{"compound": "acetone adsorbed on bare Mo(110)", "system": "coverage 0.89 per nm², intact", "method": "vdW-DF2", "shortest bond length between an C atom of the adsorbate and an Mo atom of the surface [angstrom]": 2.24}